Simulation summary

1. CrIr<sub>2</sub>Rh [I-4m2], (100)-oriented surface, 3.8 Å thick: r²SCAN+rVV10 (remark: doubtful) density of states within about 0.2 eV of the Fermi level 1.236 states/eV per atom, spin polarisation near the Fermi level 37.65 %, largest spin moment on one atom 3.617 μB
2. CoGe<sub>2</sub>Hf [P4/nmm], (101)-oriented surface, 10.4 Å thick: DFT (LDA) density of states within about 0.2 eV of the Fermi level 0.660 states/eV per atom
3. BCrZr [P4/nmm], (001)-oriented surface, 13.4 Å thick: DFT (LDA) density of states within about 0.2 eV of the Fermi level 0.729 states/eV per atom
4. Al<sub>4</sub>Ru<sub>5</sub>W [P4/mmm], (110)-oriented surface, 8.4 Å thick: r²SCAN+SOC density of states within about 0.2 eV of the Fermi level 0.763 states/eV per atom
5. BFe [Cmcm], (100)-oriented surface, 5.7 Å thick: DFT-PBEsol density of states within about 0.2 eV of the Fermi level 0.838 states/eV per atom, spin polarisation near the Fermi level -47.51 %, largest spin moment on one atom 1.784 μB
6. Cr<sub>3</sub>Si<sub>4</sub> [I4/mmm]: DFT-PBEsol density of states within about 0.2 eV of the Fermi level 0.384 states/eV per atom, shear modulus (Hill average) 163.2 GPa, Young's modulus (Hill average) 391.8 GPa, elastic constant C11 339.8 GPa, elastic constant C12 163.8 GPa, elastic constant C13 129.8 GPa
7. C<sub>2</sub>GaGeV<sub>4</sub> [P-6m2], (11-20)-oriented surface, 7.3 Å thick: HSE12 density of states within about 0.2 eV of the Fermi level 0.386 states/eV per atom
8. La<sub>3</sub>P<sub>2</sub>S [P-3m1], (11-20)-oriented surface, 6.3 Å thick: r²SCAN+SOC density of states within about 0.2 eV of the Fermi level 0.420 states/eV per atom